Calculated properties

According to r2SCAN+rVV10, Pt_4/β-Si3N4(10-10), NH2 density 4.5 nm⁻², NH density 4.5 nm⁻² (lowest in energy among the flat-lying isomers) (remark: the flat form isn't level) has a shortest Pt-Pt distance within the cluster of 2.48 Å, a shortest distance to a surface N atom of 2.10 Å, a net Bader charge on the cluster of -0.51 e, a net Hirshfeld spin moment on the cluster of 1.8 μB and an adhesion energy against the free cluster frozen in this shape (positive if bound) of 5.58 eV.
At the r2SCAN+rVV10 level, Pt_n (n = 2) on O-precovered W(110) (½ ML O in threefold hollows, 2×1 periodicity) (most favorable stacked or standing-up configuration) shows a shortest Pt-Pt distance within the cluster of 2.38 Å, a shortest distance to a surface W atom of 2.51 Å, a net Bader charge on the cluster of -0.69 e, a net Hirshfeld spin moment on the cluster of 0.7 μB and an adhesion energy against the free cluster frozen in this shape (positive if bound) of 4.90 eV.